Computed values

| Compound | Case | Method | Remark | Copper 2p3/2 electron binding energy below the Fermi level after calibration against a single experimental peak [eV] | Cu 2p3/2 BE shift from the substrate signal [eV] | Cu 2p3/2 CLS in the initial-state approximation, relative to the substrate peak [eV] | Final-state (screening) contribution to the Cu 2p3/2 binding energy shift from the substrate line [eV] |
|---|---|---|---|---|---|---|---|
| bare Cu(111) | surface Cu atom (bonded to 9 Cu, and to F of the adsorbate; 0.1 Å above the adsorbate-free surface's top heavy atom; one of 2 alike) beside intact adsorbed AlF3, coverage 1.14 per nm² | r²SCAN ΔSCF on r²SCAN+rVV10 geometries | its lab check passed, but had no case like this | 932.49 | -0.31 | -0.35 | 0.04 |